Simulation summary

LDA predicts that the Ga(N) defect in cubic AgBC4N4 (silver tetracyanoborate) (P-43m, No. 215) (site fraction 1/16) has a calculated electronic gap between occupied and empty levels of 1.498 eV.
HSE06 gives hexagonal SrAuBi (P63/mmc, No. 194) a calculated electronic gap between occupied and empty levels of 0.066 eV.
optB86b-vdW predicts that the Ca(In) defect in wurtzite indium arsenide (site fraction 1/18) has a calculated electronic gap between occupied and empty levels of 0.000 eV.
PBEsol predicts that the Pb(Tl) defect in monoclinic KTlTe5 (Cm, No. 8) (site fraction 1/4) has a calculated electronic gap between occupied and empty levels of 0.000 eV.